| formula | space group | theory | result |
|---|---|---|---|
| Ta2CoCuAl4 | R-3m, No. 166 | DFT-r2SCAN | ρ_calc 8.450 g/cc; avg. NN distance r_NN 2.508 angstrom; lattice constant a 4.418 angstrom; c 20.66 angstrom; mean bond length between the Ta site and its 14 nearest neighbours 2.864 angstrom |
| Sc2Ti2O7 | Fd-3m, No. 227 | DFT-HSE06 | ρ_calc 4.217 g/cc; avg. NN distance r_NN 1.979 angstrom; lattice constant a 9.788 angstrom; mean bond length between the Sc site and its 8 nearest neighbours 2.297 angstrom |